Ru (space group P6_3/mmc, no. 194), tungsten as a solute on the (0001) face, unreconstructed vicinal (01-19), close-packed A step (square microfacet), alternating A/B steps, avg. terrace width 10.5 Å, substitution site: top-layer Ru at mid-terrace, 1 W/8.1 Å of step
functional: RPBE on rescaled PBEsol geometries
W magnetic moment: 0.0 μB